Simulation summary

Within HSE06, La₁₆Mo₇O₄₄(SO₄) (space group #8) is found to have a magnetic moment per atom of 0.00 μ_B/atom.
sarcopside-type Fe₃(PO₄)₂ was studied in r²SCAN+U (remark: the magnetic order is undecided), where its magnetic moment per atom equals 0.31 μ_B/atom.
Within r2SCAN, orthorhombic Ti₃Sn is found to have a magnetic moment per atom of 0.00 μ_B/atom.
Within r²SCAN+rVV10, Sc₇Ga₂Te₂ (space group #44) is found to have a magnetic moment per atom of 0.00 μ_B/atom.
Within r2SCAN, Tc3Ni (space group Pm-3m) is found to have a magnetic moment per atom of 0.00 μ_B/atom.
Within r2SCAN, LaSb₃O₉ (space group #11) is found to have a magnetic moment per atom of 0.00 μ_B/atom.
Within r²SCAN+rVV10, Y₅Ir₂O₁₂ (space group #12) is found to have a magnetic moment per atom of 0.00 μ_B/atom.
Within HSE06, Ti₃As₄O₁₂ (space group #37) is found to have a magnetic moment per atom of 0.00 μ_B/atom.
Li₂SrI₄ (space group #65) was studied in r²SCAN+rVV10, where its magnetic moment per atom equals 0.00 μ_B/atom.
Within r²SCAN+U, Li₅Ni₃Sn₂O₁₀ (space group #1) is found to have a magnetic moment per atom of 0.00 μ_B/atom.
Within r2SCAN, BaMn₂O₃ (space group #71) is found to have a magnetic moment per atom of 0.00 μ_B/atom.
Rh₃BSb (space group #194) was studied in r2SCAN, where its magnetic moment per atom equals 0.00 μ_B/atom.
HfIrCu (space group #74) was studied in r2SCAN, where its magnetic moment per atom equals 0.00 μ_B/atom.
CuIn₃P₂Te₂ (space group #115) was studied in r2SCAN, where its magnetic moment per atom equals 0.00 μ_B/atom.
Within r²SCAN+D4, AgScP₂Se₆ (space group #163) is found to have a magnetic moment per atom of 0.00 μ_B/atom.
SrP (space group P-62m) was studied in r2SCAN, where its magnetic moment per atom equals 0.00 μ_B/atom.